First-principles data

[HSE06 on r²SCAN geometries] a-InGaZnO4 model prepared by cooling at 270 K/ps, O atom (bonded to 2 In, 1 Ga and 1 Zn; 3.44 Å from the defect) at interstitial H (charge -1; as a hydroxyl; nearest metals Ga at 2.4 Å, In at 2.6 Å, In at 2.6 Å, Zn at 3.0 Å and Ga at 3.2 Å) (remark: such values missed their lab check; a learned potential made the glass; it may ionize in a larger cell; metals trap two of the electrons, and in HSE06 such forms are almost never as stable as charge +1; includes a lasting rearrangement of the glass): ¹⁷O quadrupole coupling constant (C_Q) = 3.20 MHz